amorphous InGaZnO4 of low density (4.75 g/cm³), O atom (bonded to 1 In, 1 Ga and 2 Zn; 3.40 Å from the defect) at an O vacancy holding one H (charge +1; as H on metal; the missing O was bonded to 1 Ga and 2 Zn; nearest metals Ga at 1.8 Å, Zn at 2.1 Å, Zn at 2.8 Å, In at 3.1 Å and Ga at 3.7 Å) by r2SCAN meta-GGA (remark: not checked against measurements; a learned potential made the glass; without the cell's charged background, about 0.2 eV higher per unit of positive charge; with the core hole its sign may differ) -> initial-state O 1s binding energy relative to the average for oxygen in the defect-free film 0.28 eV, defect-induced initial-state shift in the O 1s binding energy of the same atom 0.07 eV